Simulation summary

Crystal & Method & Remark & Shortest interfacial C–Al bond, adsorbate C to surface Al [Å] & max. C-C bond length (adsorbate) [Å] & Maximum C–H bond distance in the adsorbate [Å] \\
\hline
CH2C(C)CH2 adsorbed on Al-terminated θ-CuAl2(001) & rev-vdW-DF2 & the surface itself rearranges & 1.95 & 1.48 & 1.10 \\